compound, symmetry, system, theory, remark, top optical phonon [cm-1]
Hg4SSe2Te, R3m, -, PET-OMat-S (machine-learned potential), without LO-TO splitting, 232
O1-nickel dioxide, -, +1.2% shear strain between [1-100] and [0001], DFT-LDA, doubtful: it relaxed to a cell whose proportions differ from the given one's by over 8%; without LO-TO splitting, 660
ZrTa2N3, #46, -, GGA-PBEsol, without LO-TO splitting, 679
MnPt7, Fm-3m, -, MACE-MPA-0 (machine-learned potential), not the ground state; without LO-TO splitting, 194
MoW2Nb, #225, -, rev-vdW-DF2, without LO-TO splitting, 247
MgMnP, P4/nmm, -, GGA-PBEsol, without LO-TO splitting, 373
TiAg, Pmma, -2.4% biaxial strain in the (010) plane, HSE, without LO-TO splitting, 242
Hg2SeS, #12, -, PET-OMat-S (machine-learned potential), without LO-TO splitting, 317